Computed values

According to r²SCAN, K<sub>2</sub>BeGeTe<sub>4</sub> [No. 82] ((001) plane strained biaxially by +2%) has an energy difference ΔE with respect to the unstrained lattice of 3.809 meV per atom and an average in-plane stress (σ<sub>xx</sub> + σ<sub>yy</sub>)/2 (tensile > 0) of 0.888 GPa.
According to r2SCAN+D3(BJ), HfSn<sub>3</sub>S<sub>3</sub>Se<sub>5</sub> [No. 156] (under uniaxial strain of +1.5% in the [11-20] direction, other dimensions fixed) has an energy difference ΔE with respect to the unstrained lattice of 2.091 meV per atom and a longitudinal stress in uniaxial tension (+) or compression (−) of 1.764 GPa.
According to rMS-RPBEl, ZrRuFeSn [F-43m] (+2.4% uniaxial strain along [110], other dimensions held) has an energy difference ΔE with respect to the unstrained lattice of 8.948 meV per atom and a longitudinal stress in uniaxial tension (+) or compression (−) of 7.620 GPa.
According to PET-OMat-S (machine-learned potential), Th<sub>2</sub>N<sub>2</sub>Se [No. 164] ([1-100] axis strained uniaxially by +1%) has an energy difference ΔE with respect to the unstrained lattice of 0.863 meV per atom and a longitudinal stress in uniaxial tension (+) or compression (−) of 1.373 GPa.
According to PET-OMat-S (machine-learned potential), TaN [P-62m] (+0.8% biaxial strain in the (0001) plane) has an energy difference ΔE with respect to the unstrained lattice of 2.969 meV per atom and an average in-plane stress (σ<sub>xx</sub> + σ<sub>yy</sub>)/2 (tensile > 0) of 5.043 GPa.
At the r²SCAN level, NaAgAl<sub>2</sub>S<sub>4</sub> [No. 82] ((001) plane strained biaxially by +2%) shows an energy difference ΔE with respect to the unstrained lattice of 2.278 meV per atom and an average in-plane stress (σ<sub>xx</sub> + σ<sub>yy</sub>)/2 (tensile > 0) of 0.831 GPa.
According to Stillinger-Weber (force field), Zn<sub>3</sub>S<sub>2</sub>Se [No. 156] ((0001) plane strained biaxially by +3%) has an energy difference ΔE with respect to the unstrained lattice of 15.34 meV per atom and an average in-plane stress (σ<sub>xx</sub> + σ<sub>yy</sub>)/2 (tensile > 0) of 3.930 GPa.
According to r²SCAN, RbK₂ReO₄ [I-4, no. 82] (-1.6% equibiaxial strain in (001)) has an energy difference ΔE with respect to the unstrained lattice of 2.327 meV per atom and an average in-plane stress (σ<sub>xx</sub> + σ<sub>yy</sub>)/2 (tensile > 0) of -1.213 GPa.
At the r2SCAN+D3(BJ) level, Bi4SOSe2Cl4 [Cm] (+3% uniaxial strain along [001]) shows an energy difference ΔE with respect to the unstrained lattice of 1.516 meV per atom and a longitudinal stress in uniaxial tension (+) or compression (−) of 0.615 GPa.
According to SevenNet-l3i5 (machine-learned potential), Cd2Hg2SeS2Te [Pm] (+2% uniaxial strain along [010], other dimensions held) has an energy difference ΔE with respect to the unstrained lattice of 2.220 meV per atom and a longitudinal stress in uniaxial tension (+) or compression (−) of 1.179 GPa.
At the r²SCAN level, chalcopyrite CdGeAs2 [I-42d] (+3% uniaxial strain along [110], other dimensions held) shows an energy difference ΔE with respect to the unstrained lattice of 7.171 meV per atom and a longitudinal stress in uniaxial tension (+) or compression (−) of 2.956 GPa.
According to r²SCAN, Bi2O2Se [I4/mmm] (-1.5% biaxial strain in the (110) plane) has an energy difference ΔE with respect to the unstrained lattice of 5.097 meV per atom and an average in-plane stress (σ<sub>xx</sub> + σ<sub>yy</sub>)/2 (tensile > 0) of -2.792 GPa.